DFT results

An O atom (in O3Ru; bonded to Ru, and to Ru of the surface) of the adsorbed product of the step RuO4 → RuO3* + O* on pristine ruthenium (0001) substrate (areal coverage of 0.99 per square nanometer) was studied in r2SCAN ΔSCF on r2SCAN+rVV10 geometries (remark: not checked against measurements; the product may have lower forms), where its O 1s binding energy shift relative to O bonded to Ru in gas-phase RuO4 (work function of the adsorbate-free surface added) equals -4.92 eV, its O 1s binding-energy shift excluding final-state relaxation, relative to O bound to Ru in gaseous RuO4 and aligned to the vacuum level by adding the adsorbate-free work function equals -1.34 eV and its final-state term of ΔBE(O 1s) vs. O bonded to Ru in gas-phase RuO4, after adding the work function Φ of the adsorbate-free surface equals -3.58 eV.
Within PBEsol on r2SCAN+rVV10 geometries, perovskite CaTiO3 with 1 Al for Ti and 1 F for O in 8 formula units (lowest arrangement found, stress-free, space group P1, pseudocubic axes a ≤ b ≤ c) (remark: this method missed its lab check) is found to have an optical dielectric constant along the a axis of 5.77, a b-axis optical permittivity of 5.81 and a high-frequency relative permittivity parallel to the c axis of 5.68.
the gas-phase dissociative ionization e⁻ + AsCl2(SMe) → AsCl2⁺ + SMe + 2 e⁻ was studied in r2SCAN-D4//ωB97X-D3(BJ) (remark: not checked against measurements), where its 0 K thermochemical threshold energy equals 11.08 eV.
An O atom (neighbours In at 2.11 Å (which has 5 O), In at 2.11 Å (6 O), In at 2.22 Å (6 O)) in amorphous indium gallium oxide with an atomic In:Ga ratio of 3:1 (quenched, defect-free, sample ID 4, 1 eV broadening applied, energy calibrant: measured ZnO peak) was studied in r2SCAN with a full core hole (remark: not checked against measurements; a learned potential made the glass), where its O K-edge XANES peak height (absolute cross section, peak 1 of 2) equals 1.16 Mb and its O K-edge absorption cross section at the 2nd of 2 peaks equals 0.69 Mb.
the BCl2⁺ + O2CH + 2e⁻ channel in electron ionization of gas-phase BCl2(O2CH) was studied in PBE0-D3(BJ)//ωB97X-D3(BJ) (remark: not checked against measurements), where its 0 K thermochemical threshold energy equals 12.79 eV.
The Si_i defect in zincblende Si0.5Ge0.5 (ordered compound, not a random alloy, M_tot(q = +1) = 1 μB, M_tot(q = 0) = 0 μB) was studied in r²SCAN (remark: one charge is never the lowest (negative U); one charge would lose its carrier to a band; such values missed their lab check), where its Franck–Condon energy E_FC in final charge state 0, from the ground-state geometry of initial charge state +1 equals 0.39 eV.
An ordered monolayer of the phosphonic acid C11H23O3P (R-PO(OH)2 → RPO3H* + ½ H2, R = undec-10-enyl) on pristine (111) facet of Cu (grafting density 5.21 molecules/nm², 2 per simulation cell) was studied in rev-vdW-DF2 (remark: this kind of calculation missed its lab check; such changes were mostly too negative), where its work function difference (coated minus uncoated) equals -0.71 eV.
Within r²SCAN, zinc blende AlN with B on 25% of the cation sites (stress-free, one quasi-random Al36B12N48 cell) (remark: not checked against measurements) is found to have an energy relative to the wurtzite phase of 44.6 meV per formula unit.
the Ti(NH)Cl*-to-Ti(HCl)N* step over the N/Ti-terminated TiN(100) facet was studied in optB88-vdW//rev-vdW-DF2 (remark: the same calculation in rev-vdW-DF2 missed its lab check; probably too high; no saddle, and the path may rise further; a reactant or product has no intact minimum), where its E_max(proposed path) − E(adsorbed reactant) equals 3.01 eV.
the first intermediate in the aqueous cleavage of the Si-N bond of Si(NH2)2-NH in the ring Si(NH2)2NH(SiH2NH) (a cluster model of silicon nitride) by HF (3 further explicit waters, etchant at 1 mol/L, associative path; at this point: adduct) was studied in ωB97M-V/SMD//B3LYP-D4, where its Wiberg bond order (WBO) of the silicon–nitrogen bond to the leaving group equals 0.60, its IAO charge on the central Si atom equals 1.77 e, its intrinsic atomic orbital (IAO) charge of the departing nitrogen equals -1.18 e and its Wiberg bond order of the new Si–F bond equals 0.56.
A Zn atom (bonded to 4 O; 3.98 Å from the defect) at an O vacancy holding two H (charge +2; as one H on metal and a hydroxyl; the missing O was bonded to 1 In and 3 Zn; nearest metals Zn at 2.0 Å, Zn at 2.3 Å, Zn at 2.4 Å, In at 2.4 Å and Zn at 3.2 Å) in amorphous indium zinc oxide with an atomic In:Zn ratio of 1:3 was studied in LAK on r2SCAN geometries (remark: such values missed their lab check; a learned potential made the glass), where its nuclear quadrupole coupling constant C_Q of ⁶⁷Zn equals -21.6 MHz.
interstitial C at the coincidence interface of Al3Sc(111) with Ti(0001) (one solute atom per 0.87 nm², matched at 1:4 surface cells, rotated by 0°, Ti strained by -1.6% and -1.6%) was studied in RPBE (remark: the same calculation in r2SCAN missed its lab check; an idealized interface, with no sites tried inside the Ti; a lower, rearranged form isn't counted; the conductor would break within itself first), where its solute-induced change in the work of separation per solute atom in the Rice-Wang model, solute on the Ti side after fracture (negative = embrittling) equals -0.02 eV.
Within transition-state theory on rev-vdW-DF2//r2SCAN+rVV10, the reaction N-InMe2* + NH3 + NH3 → N-InMe(NH2)* + CH4 + NH3 (co-reactant's ligand exchange; following N-H* + InMe3 → N-InMe2* + CH4; the grafted In is bonded to one N and two NH2 of the surface) on β-Si3N4(0001) surface with 6.0 NH2/nm² and 6.0 NH/nm² (A = 1.50 nm² per surface cell) (remark: r2SCAN+rVV10 missed its lab check on barriers) is found to have a log10(k/s⁻¹) from the adsorbed state at 100 °C of -3.2, a log10(k/s⁻¹) from the adsorbed state at 200 °C of 0.2, a log10(k/s⁻¹) from the adsorbed state at 300 °C of 2.5 and a log10(k/s⁻¹) from the adsorbed state at 400 °C of 4.1.
Within HSE, an interstitial O2 molecule in amorphous In-Ga-Zn oxide (In:Ga:Zn = 1:3:6) (at a site beside a void where it rests at charge 0 as a triplet O2 molecule, with O bonded to no metal, and O bonded to no metal) (remark: a learned potential made the glass; not checked against measurements, and a related check on crystals missed; one site in one model) is found to have an E_c − ε(0/2-) of 0.49 eV, an E_c − ε(0/1-) of 0.42 eV and an E_c − ε(1-/2-) of 0.57 eV.
The ligand transfer F* + Zn(C2H5)2 → C2H5* + ZnF(C2H5), which hands C2H5 to a top Hf atom (originally bonded to 5 F and 3 O) on fluorinated (-111) facet of m-HfO2 carrying 18.3 F per square nanometre (surface area of 1.31 nm² per cell) was studied in transition-state theory on r2SCAN+rVV10 (remark: this method missed its lab check on barriers; a higher saddle may lie on the way; the products lie above the transition state; the starting site has a lower form; the surface is metastable, as it has a lower form), where its log10 of the rate of passing over the activation barrier in s⁻¹ per available site, gas reactant at 1 Torr, 150 °C equals 4.3, its log10 of the rate of passing over the activation barrier in s⁻¹ per available site, gas reactant at 1 Torr, 250 °C equals 3.6, its log10 of the rate of passing over the activation barrier in s⁻¹ per available site, gas reactant at 1 Torr, 350 °C equals 3.2, its log10(k/s⁻¹) from the adsorbed state at 150 °C equals 10.1, its log10(k/s⁻¹) from the adsorbed state at 250 °C equals 10.6 and its log10(k/s⁻¹) from the adsorbed state at 350 °C equals 10.9.
rutile TiO2 ((110) film clamped to the lattice of SnO2, space group Ima2, the ideal rutile cell's axes a ≤ b) was studied in PBEsol on r2SCAN+rVV10 geometries (remark: not checked against measurements), where its average Born effective charge of Ti along the a axis equals 5.86 e, its bb component of the Born effective charge tensor averaged over Ti sites equals 5.86 e, its avg. Ti Born effective charge (BEC, cc component) equals 5.85 e, its average Born effective charge of O along the a axis equals -2.93 e, its bb component of the Born effective charge tensor averaged over O sites equals -2.93 e and its avg. O Born effective charge (BEC, cc component) equals -2.92 e.
Within r2SCAN + a Boltzmann size-effect model, L10 InMg (grain-boundary-free, perfectly rough surfaces (p = 0), orientationally averaged) (remark: not checked against measurements; its bulk resistivity comes from a calculation that missed its lab check) is found to have a resistivity at 295 K for a film thickness of 5 nm of 13.5 micro-ohm cm, a resistivity at 295 K for a film thickness of 10 nm of 9.57 micro-ohm cm, a resistivity at 295 K for a film thickness of 20 nm of 7.43 micro-ohm cm and a resistivity at 295 K for a film thickness of 50 nm of 6.12 micro-ohm cm.
polar Pca2₁ HfO2 with cation-site fractions of 6.25% Sc and 6.25% Ta (stress-free, Hf28Sc2Ta2O64 SQS supercell, one configuration) was studied in r2SCAN+rVV10 (remark: not checked against measurements), where its cell parameter a equals 5.223 Å, its unit-cell dimension along the b axis equals 5.006 Å and its c lattice parameter equals 5.035 Å.
A Zn atom (bonded to 4 O; 3.79 Å from the defect) at interstitial H (charge -1; as a hydroxyl; nearest metals Zn at 2.5 Å, Zn at 2.5 Å, Zn at 3.2 Å, Ga at 3.6 Å and In at 3.6 Å) in amorphous InGaZnO4 of low density (4.75 g/cm³) was studied in r²SCAN (remark: not checked against measurements; a learned potential made the glass; metals trap two of the electrons, and in HSE06 such forms are almost never as stable as charge +1; without the cell's charged background, about 0.2 eV higher per unit of positive charge; with the core hole its sign may differ), where its initial-state Zn 1s core-level binding energy shift relative to the Zn average in the defect-free film equals 0.52 eV and its change in the atom's initial-state Zn 1s binding energy on introducing the defect equals -0.01 eV.
Within LAK + Landauer transport, the C11b WSi2(110) / 7 atomic planes of Ti-terminated rock-salt TiN(111) / C11b WSi2(110) junction (listed from the bottom up, matched at 3:7:3 surface cells, strained by up to 1%, each crystal's close-packed rows turned from the last one's by 19° then 19°) (remark: the same calculation in r2SCAN missed its lab check on sharp joins of pure metals; an idealized interface; sensitive to the cell, as the crystal has few channels) is found to have an areal resistance of 9.03 fΩ m², a R̄ of 54.4 % and a conductance per area from the Landauer formula of 0.06025 ×10¹⁵ S/m².
Within CCSD(T)//ωB97X-D3(BJ), the gas-phase dissociative ionization e⁻ + HfCl2Br → HfClBr⁺ + Cl + 2 e⁻ (remark: not checked against measurements) is found to have a 0 K thermochemical threshold energy of 12.66 eV.
CH3CHCH* → CH2CHCH* + H* on the Si/Ti-terminated C54-TiSi2(131) surface (lattice parameters a < b < c) was studied in r2SCAN+rVV10//rev-vdW-DF2 (remark: not checked against measurements), where its ΔE_r (each adsorbed species calculated separately) equals 0.14 eV.
wurtzite AlN co-doped with Zn (25% of cation sites) and Ge (25% of cation sites) (stress-free, Al24Zn12Ge12N48 SQS supercell, one configuration, monodomain) was studied in r2SCAN+rVV10, where its frozen-ion piezoelectric constant e33 equals -0.68 C/m², its internal-strain term of e33 equals 1.64 C/m² and its elastic stiffness coefficient C33, clamped-ion contribution equals 467 GPa.
Within r²SCAN, the v_O defect in cubic yttria (space group Ia-3) (q = 0) (remark: such values missed their lab check) is found to have an initial-state O 1s core-level shift (CLS) in binding energy vs. pristine bulk, mean over 4 atoms 2.9 Å from the defect centre of 0.06 eV, an O 1s E_B(defective) − E_B(pristine) in the initial-state picture for an atom 3.1 Å from the defect centre of -0.02 eV, an initial-state O 1s core-level shift (CLS) in binding energy vs. pristine bulk, mean over 4 atoms 3.5 Å from the defect centre of 0.00 eV, an initial-state O 1s core-level shift (CLS) in binding energy vs. pristine bulk, mean over 2 atoms 3.7 Å from the defect centre of -0.01 eV, an O 1s E_B(defective) − E_B(pristine) in the initial-state picture for an atom 3.9 Å from the defect centre of 0.02 eV and an initial-state O 1s core-level shift (CLS) in binding energy vs. pristine bulk, mean over 2 atoms 4.6 Å from the defect centre of 0.08 eV.
Within optB88-vdW//rev-vdW-DF2, C-H bond scission in adsorbed CH to give C* + H* on Al/Rh-terminated RhAl(110) (remark: not checked against measurements) is found to have a ΔE_r (each adsorbed species calculated separately) of 0.64 eV.
An F atom (in F5W; bonded to W; F-W 1.89 Å) of reacted WF6 (split into F5W (on Si) and F (on Si)) on bare NiSi(010), in the setting Pnma, whose b is the shortest axis (coverage 0.89 per nm²) was studied in RPBE ΔSCF on r2SCAN+rVV10 geometries (remark: not checked against measurements; the thin slab distorts; the surface is metastable, as it has a lower form; other products may be lower), where its F 1s binding energy shift relative to F bonded to W in gas-phase WF6 (work function of the adsorbate-free surface added) equals -3.51 eV.
Within harmonic transition-state theory on RPBE//rev-vdW-DF2, the reaction Al(C2H5)3* → Al(C2H5)2* + C2H5* on Al-terminated RuAl(100) precovered with 4.7 C2H5 per nm² (in-plane cell area 1.07 nm²) (remark: the barrier may be too high, as the path starts above the reactants' lowest state; the layer rearranges into a higher form than its reference, and a lower one may exist; may be too fast, as any rise to the separated fragments isn't counted) is found to have a decadic logarithm of the reactive sticking coefficient at 300 °C in the absence of blocking by the layer of -39.6.
Within RPBE//rev-vdW-DF2, the reaction Rh(CH2CHCH2)3(g) + 6 chd(g) → Rh(s) + 6 C6H6(g) + 3 CH3CHCH2(g) + 9/2 H2(g) (chd: 1,3-cyclohexadiene) (remark: this method missed its lab check, putting depositions too far uphill) is found to have a reaction energy without zero-point or thermal corrections of -3.96 eV, a Gibbs free energy of reaction at 200 °C and 1 bar partial pressure of each gas of -9.02 eV, a Gibbs free energy of reaction at 300 °C and 1 bar partial pressure of each gas of -9.87 eV and a Gibbs free energy of reaction at 400 °C and 1 bar partial pressure of each gas of -10.73 eV.
Within r2SCAN on r2SCAN+rVV10 geometries, an F atom (bonded to 2 Si of the surface) of reacted NF3 (split into N (on Si) and 3 × F (on Si)) on (2×1)-reconstructed Si(100) surface with one Si–OH and one Si–H per dimer, all Si–OH on the same side of the row (areal coverage of 0.85 per square nanometer) (remark: other products may be lower) is found to have a ground-state Bader charge of F of -0.92 e, an atoms-in-molecules (AIM) charge on F with the core vacancy present and its charge counted of -0.15 e and an increase in the adsorbate's Bader electron population with the core hole (an overestimate of the charge transfer) of 0.23.
the aqueous cleavage of the Zn-O bond of Zn(OH)(H2O)2-OIn(OH)2(H2O) (a cluster model of an oxide of In, Ga, Zn or Sn, such as IGZO or ITO) by acid hydrolysis with H3O⁺ (with 3 extra water molecules treated explicitly, 1 mol L⁻¹ etchant, via hydrolysis) was studied in ωB97M-V/C-PCM//B3LYP-D4 (remark: this method missed its lab check; includes the metal's uptake of water; the metal may hold too few waters; forms with a further bridge, which can be much lower, were left out), where its Gibbs energy change ΔG for forming the prereaction complex from the separated reactants at 25 °C equals -70.5 kJ mol⁻¹, its Gibbs energy of activation Δ‡G from separated reactants (zinc–oxygen bond cleavage, T = 25 °C) equals -36.2 kJ mol⁻¹ and its Gibbs free energy of the product complex relative to the separated reactants at 25 °C equals -44.2 kJ mol⁻¹.
An O atom (neighbours Ga at 1.80 Å (which has 4 O), In at 2.04 Å (5 O), In at 2.29 Å (6 O); 2.56 Å from the defect) at an O vacancy holding one H (charge -1; as H on metal; the missing O was bonded to 3 In; nearest metals In at 1.7 Å, In at 2.1 Å, In at 2.3 Å, Ga at 3.0 Å and Zn at 3.1 Å) in amorphous multicomponent oxide with In, Ga and Zn cations in a mole ratio of 4:2:3 was studied in HSE06 ΔSCF on r2SCAN geometries (remark: not checked against measurements; a learned potential made the glass; it may ionize in a larger cell; metals trap two of the electrons, and in HSE06 such forms are almost never as stable as charge +1; without the cell's charged background, about 0.2 eV higher per unit of positive charge), where its O 1s core-level binding energy shift relative to the O average in the defect-free film equals -0.25 eV.
zinc blende AlN co-doped with 4.17% Mg and 4.17% Zr on the cation sites (stress-free, Al44Mg2Zr2N48 SQS supercell, one configuration) was studied in r2SCAN+rVV10 (remark: not checked against measurements), where its energy relative to the wurtzite phase equals 66.5 meV per formula unit.